Calculated properties

Calculations on MgGeO<sub>2</sub> (Cmc2<sub>1</sub>) with rev-vdW-DF2 yield an average volume per atom of 12 Å³ per atom.